LAK on r2SCAN geometries predicts that a Ga atom (bonded to 5 O; to 4 O without the defect; 3.82 Å from the defect) at interstitial H (charge -1; as H on metal; nearest metals Ga at 1.6 Å, Ga at 2.1 Å, Ga at 2.8 Å, Ga at 2.8 Å and Ga at 3.5 Å) in Ga2O3 (amorphous) (remark: such values missed their lab check; a learned potential made the glass; usually not the lowest form at this charge) has a quadrupole coupling C_Q of ⁷¹Ga of 15.6 MHz.
r2SCAN ΔSCF on r2SCAN+rVV10 geometries gives a surface O atom (bonded to 2 Hf, and to Si of the adsorbate; 0.1 Å above the adsorbate-free surface's top heavy atom) beside reacted SiMe3(NHSiMe3) (split into C3H9Si (on O) and C3H10NSi (on Hf)) on clean m-HfO2(-111) (coverage 0.76 per nm²) (remark: its lab check passed, but had no case like this; other products may be lower) a core-level O 1s binding energy (from the vacuum level of the adsorbate-free surface, calibrated to one measured line) of 536.25 eV, a core-level O 1s binding-energy shift (relative to the substrate's own line) of 0.76 eV, an initial-state part of the O 1s shift (relative to the substrate's own line) of 0.13 eV and a final-state (screening) part of the O 1s shift (relative to the substrate's own line) of 0.63 eV.
optB88-vdW//rev-vdW-DF2 gives B adatom on Si-terminated tetragonal MoSi2(112) (remark: the same calculation in rev-vdW-DF2 missed its lab check; the surface itself rearranges; an adsorbed atom has sunk below the surface) a formation energy (against BH3(g) and H2(g)) of -0.51 eV.
ωB97M-V with measured sublimation enthalpies gives the reaction MoCp(CO)2(NO)(g) + 4/3 O3(g) → Mo(s) + 7 CO(g) + 5/2 H2(g) + 1/2 N2(g) (remark: this method missed its lab check) a reaction enthalpy at 298 K of -8.74 eV.
HSE06-D3(BJ)//r2SCAN+rVV10 predicts that the reaction O-[C3H9Si]* + MoO2Cl2 → O-MoOCl2(O[C3H9Si])* at a full inhibitor layer of (dimethylamino)trimethylsilane (bound by SiMe3(NMe2) + H* → SiC3H9* + C2H7N; 2.5 per nm²), less one molecule per cell, on (101)-oriented α-cristobalite SiO2 with single ≡Si–OH groups at a surface concentration of 4.9 nm⁻² (1.63 nm² cell) (remark: not checked against measurements) has a transition-state energy (relative to the separated reactants) of 1.44 eV, an activation barrier (from the adsorbed state) of 2.28 eV and a reaction energy (from the separated reactants to the adsorbed products) of -0.56 eV.
r2SCAN-D4//ωB97X-D3(BJ) predicts that the dissociation of MoSF3 into MoSF2 and F in the gas phase (remark: not checked against measurements) has a bond dissociation energy at 0 K of 4.84 eV.
LAK on r2SCAN geometries predicts that an In atom (bonded to 5 O at 2.04 to 2.60 Å) in amorphous In-Zn-O with In:Zn = 1:5 (defect-free, quenched sample 1) (remark: such values missed their lab check, which had only other elements; a learned potential made the glass) has a quadrupole coupling C_Q of ¹¹⁵In of 282 MHz.
PBEsol predicts that GaN (wurtzite), Mg content 12.5% and Mo content 4.17% of cation sites (stress-free, one quasi-random Ga40Mg6Mo2N48 cell, single domain) (remark: not checked against measurements) has a piezoelectric constant e33 of 0.96 C/m², a piezoelectric constant e31 of -0.42 C/m², a piezoelectric constant e15 of -0.25 C/m² and a piezoelectric constant e31,f of a clamped film of -0.71 C/m².
ωB97X-D3(BJ) gives the gas-phase oxygen transfer WO2Cl2 + CO → WOCl2 + CO2 a reaction entropy at 298 K and 1 bar of 15.1 J/(mol K) and a zero-point contribution to the reaction enthalpy of 6.5 kJ/mol.
HSE06 gives the C_Si defect near the polar-face SiO2/4H-SiC interface (0.8 Å into the 4H-SiC from interface 1, the Si face, (0001), of 4H-SiC against SiO2, at a site bonded to 3 C + 1 O) (remark: one site in one model; includes a wider rearrangement of the stack; its depth differs with its charge; this method missed its lab check) an effective correlation energy U (charge +1) of -0.68 eV and an effective correlation energy U (charge 0) of 2.85 eV.
transition-state theory on optB88-vdW//r2SCAN+rVV10 predicts that the reaction Hf(NEtMe)4 → Hf(NEtMe)3* + NEtMe* (Hf(NEtMe)4 = tetrakis(ethylmethylamido)hafnium) on bare Ru(0001) surface (1.01 nm² cell, gas at 10 Pa) (remark: r2SCAN+rVV10 missed its lab check on sticking probabilities; crowded by its periodic images; with estimated vibrations) has a log10 of the rate constant of the reaction from the adsorbed state in s⁻¹ (250 °C) of 6.1.
optB88-vdW//rev-vdW-DF2 predicts that Al(CH3)* + H* → Al* + CH4* on Al/Co-terminated CoAl(110) (remark: this method puts whole depositions too far uphill) has a reaction energy (each species adsorbed separately) of 0.93 eV.
r2SCAN+rVV10 gives a single Al adatom at an A step (with a square microfacet) of Pt(111) (remark: this method missed its lab check on barriers; the slab's magnetism may be an artefact) a hopping barrier on the upper terrace of 0.258 eV, a hopping barrier along the step's foot of 0.793 eV, a barrier for descending the step by a hop, from its upper edge of 0.487 eV, a Ehrlich-Schwoebel barrier by a hop (descent saddle less terrace saddle) of 0.185 eV, a barrier for descending the step by exchange, from its upper edge of 0.247 eV and a Ehrlich-Schwoebel barrier by exchange (descent saddle less terrace saddle) of -0.055 eV.
RPBE//r2SCAN+rVV10 predicts that the reaction O-H* + MoF6 → O-MoF5* + HF on disordered RuO2/Ru(0001) with 3.8 OH nm⁻², a stand-in for ruthenium's native oxide (1.57 nm² cell) (remark: not checked against measurements; its electronic state is in doubt; one patch of a glass that a learned potential made; the reference surface relaxed to a lower form) has a desorption energy of the gaseous product of 0.28 eV.
rev-vdW-DF2 gives the reaction CH3CH2NHCH3* → CH3CHNHCH3* + H* on Rh(111) a C-H distance in the transition state (breaking bond) of 1.48 Å, a magnitude of the transition state's imaginary frequency (rigid slab) of 871 cm-1, a net Bader charge on the adsorbate in the transition state of 0.14 e and a zero-point correction to the forward barrier of -0.16 eV.
ωB97M(2)//PBE0-D3(BJ) predicts that the gas-phase reaction [In(NMe2)]2 → 2 In(NMe2) (remark: not checked against measurements) has a dissociation enthalpy at 298 K of 117.0 kJ/mol.
rev-vdW-DF2//r2SCAN+rVV10 gives the reaction I* + H* → HI(g) (recombinative desorption) at the two atoms of one dimer (Ge-I and Ge-H) on otherwise hydrogen-covered silicon (001)-(2×1) surface (2.36 nm² cell) (remark: not checked against measurements; a structure isn't fully relaxed) a reaction energy (to the adsorbed products, before desorption) of 2.23 eV and a desorption energy of the gaseous product of -0.04 eV.
PBEsol ΔSCF on HSE06 geometries predicts that an Al atom (bonded to 4 O at 1.73 to 1.77 Å; 0.5 Å into the amorphous In3GaZn2O8 from the interface) in a stack of a-Al2O3-coated a-In3GaZn2O8 (remark: atoms' shifts narrowly missed their lab check; one small model of the interface; the frozen core made Al's shifts 12% off in test molecules; includes this model's interface dipole) has a core-level Al 2p binding-energy shift (relative to the mean line inside the amorphous Al2O3) of -0.92 eV, an initial-state part of the Al 2p shift (relative to the mean line inside the amorphous Al2O3) of -0.80 eV and a final-state (screening) part of the Al 2p shift (relative to the mean line inside the amorphous Al2O3) of -0.12 eV.
harmonic transition-state theory on RPBE//rev-vdW-DF2 predicts that the reaction CH4* → CH3* + H* on Cu(111) has a log10 of the forward rate constant in s⁻¹ (200 °C) of -7.0, a log10 of the forward rate constant in s⁻¹ (300 °C) of -3.9, a log10 of the forward rate constant in s⁻¹ (400 °C) of -1.7, a log10 of the backward rate constant in s⁻¹ (300 °C, per site at unit coverages) of 8.0 and a log10 of the reaction probability per collision from the gas (300 °C) of -17.3.
RPBE gives adsorbed CH2 on bare W(110) (coverage 0.88 per nm², intact) (remark: the same calculation in r2SCAN+rVV10 missed its lab check) an adsorption energy (negative if bound) of -4.52 eV.
harmonic transition-state theory on rev-vdW-DF2 predicts that H loss from adsorbed CH2NCH to give CH2NC* and H* on β-Mo2N(001) with Mo/N termination (remark: this method missed its lab check on barriers; the program warned about an electronic state) has a log10 of the forward rate constant in s⁻¹ (200 °C) of 8.1, a log10 of the forward rate constant in s⁻¹ (300 °C) of 9.0, a log10 of the forward rate constant in s⁻¹ (400 °C) of 9.6 and a log10 of the backward rate constant in s⁻¹ (300 °C, per site at unit coverages) of 8.6.
rev-vdW-DF2 predicts that a bilayer of MoSSe (Se-Mo-S from the bottom) on MoSSe (S-Mo-Se from the bottom) in AbA CbC stacking (sites lettered from the bottom, anions in capitals) (remark: not checked against measurements) has a theoretical band gap of 1.35 eV.
r2SCAN-D4//ωB97X-D3(BJ) gives gaseous HfH2 (name: hafnium dihydride) an electronic energy of the triplet relative to the singlet of 0.12 eV.
r2SCAN gives Y-doped wurtzite AlN with Y on 41.7% of cation sites (stress-free, one quasi-random Al28Y20N48 cell, single domain) (remark: not checked against measurements) a piezoelectric constant e33 of 2.24 C/m², a piezoelectric constant e31 of -0.75 C/m², a piezoelectric constant e15 of -0.39 C/m² and a piezoelectric constant e31,f of a clamped film of -2.13 C/m².